[r2SCAN+rVV10] rock-salt GaN co-doped with 16.7 at.% Mg and 8.33 at.% Ta (cation basis), fully relaxed Ga₃₆Mg₈Ta₄N₄₈ supercell, one special quasi-random structure: effective coordination number of N = 5.8, mean bond length of N = 2.118 Å
[r2SCAN+rVV10] zinc blende GaN with Li on 4.17% of the cation sites and Nb on 4.17% of the cation sites, stress-free, one quasi-random Ga44Li2Nb2N48 cell: effective coordination number of N = 3.9, mean bond length of N = 1.948 Å
[r2SCAN+rVV10] AlN:Ca,Ti (8.33 and 8.33 cat%, respectively), layered hexagonal structure with the layers fixed flat, film constrained in plane to the (0001) net of the wurtzite phase, equibiaxial strain +2%, alloy modeled by one Al₄₀Ca₄Ti₄N₄₈ SQS: effective coordination number of N = 3.8, mean bond length of N = 1.902 Å
[r2SCAN+rVV10] GaN:Li,Si (4.17 and 8.33 cat%, respectively), layered hexagonal structure with the layers fixed flat, fully relaxed Ga₄₂Si₄Li₂N₄₈ supercell, one special quasi-random structure: effective coordination number of N = 3.6, mean bond length of N = 1.923 Å
[r2SCAN+rVV10] rock-salt GaN co-doped with 25 at.% Be and 25 at.% Si (cation basis), fully relaxed Ga₂₄Be₁₂Si₁₂N₄₈ supercell, one special quasi-random structure: effective coordination number of N = 4.2, mean bond length of N = 1.905 Å
[r2SCAN+rVV10] layered hexagonal (held flat) GaN with Li on 8.33% of the cation sites and Ta on 8.33% of the cation sites, stress-free, one quasi-random Ga40Li4Ta4N48 cell: effective coordination number of N = 3.8, mean bond length of N = 1.962 Å
[r2SCAN+rVV10] AlN:Mg,Hf (16.7 and 16.7 cat%, respectively), layered hexagonal structure with the layers fixed flat, film constrained in plane to the (0001) net of the wurtzite phase, equibiaxial strain +2%, alloy modeled by one Al₃₂Mg₈Hf₈N₄₈ SQS: effective coordination number of N = 4.0, mean bond length of N = 1.941 Å
[r2SCAN+rVV10] GaN:Zn,Hf (16.7 and 16.7 cat%, respectively), layered hexagonal structure with the layers fixed flat, film constrained in plane to the (0001) net of the wurtzite phase, equibiaxial strain +2%, alloy modeled by one Ga₃₂Zn₈Hf₈N₄₈ SQS: effective coordination number of N = 3.4, mean bond length of N = 1.943 Å
[r2SCAN+rVV10] polar orthorhombic (Pca21) Hf0.5Zr0.5O2 with N on 3.12% of the anion sites and F on 3.12% of the anion sites, stress-free, one quasi-random Hf16Zr16O60N2F2 cell: effective coordination number of N = 4.0, mean bond length of N = 2.127 Å, effective coordination number of F = 2.9, mean bond length of F = 2.241 Å